First-principles data

| Compound | Symmetry | Theory | Bulk modulus B [GPa] |
|---|---|---|---|
| SrLaZnSbO6 | No. 4 | r2SCAN | 147 |
| CrTaMo2O10 | P21/m | r²SCAN+U | 112 |
| Sr2Th3CSb3 | No. 193 | r2SCAN | 61 |
| LaW2AsO9 | No. 15 | r2SCAN | 39 |
| NiFeTi3Mo17S39 | No. 1 | r2SCAN | 50 |
| Ni-Pt compound Ni7Pt4 | No. 2 | r2SCAN | 213 |
| K4Li3Tl2Ga3F18 | No. 164 | r2SCAN | 52 |
| niobium nitride (Nb12N13) | No. 119 | r2SCAN | 328 |
| Ho2Pt | Pnma | PBEsol | 80 |
| Ag3(SO4)4 | P-1 | r2SCAN | 19 |
| strontium lanthanum aluminum oxide (SrLa3Al4O12) | No. 123 | r2SCAN | 200 |
| nickel tin antimonide (Ni3Sn2Sb) | No. 71 | r2SCAN | 125 |
| lutetium cobalt germanide (Lu5Co4Ge10) | No. 127 | r2SCAN | 119 |
| Ti4GaGe3Sb3Te | No. 115 | r2SCAN | 61 |
| YTh2GeSi4 | No. 38 | r2SCAN | 91 |
| Ca5In2Pb13 | P4/m | r2SCAN | 42 |
| W-Mn-Pt compound W7Mn2Pt3 | No. 123 | r2SCAN | 258 |
| gallium aluminum oxide (Ga9Al7O24) | No. 146 | r2SCAN | 243 |
| niobium cobalt silicide (Nb2CoSi2) | No. 71 | r2SCAN | 215 |
| Cu3B2O6 | No. 65 | r²SCAN+U+rVV10 | 173 |
| potassium copper hafnium telluride (K2Cu2HfTe4) | No. 21 | r2SCAN | 25 |
| CoIrGa2 | P4/mmm | r2SCAN | 197 |
| yttrium rhodium silicide (YRh3Si7) | No. 167 | r2SCAN | 167 |
| CsYSc4Zr2N8 | R-3m | PBEsol | 169 |
| erbium oxyselenide (Er2O2Se) | No. 164 | r2SCAN | 127 |
| gallium aluminum antimonide (Ga4Al5Sb9) | No. 156 | r²SCAN+rVV10 | 57 |
| RbKHfO2(O2) | No. 14 | r2SCAN | 45 |
| Nb5VGe5 | I222 | r2SCAN | 179 |
| tantalum niobium antimonide (TaNbSb) | No. 129 | r2SCAN | 80 |
| Ta-Ni-Al compound Ta2NiAl3 | No. 166 | r2SCAN | 184 |
| W2SiSe6 | No. 39 | r2SCAN | 20 |
| CuMgHgAlTe4 | I-4 | r2SCAN | 46 |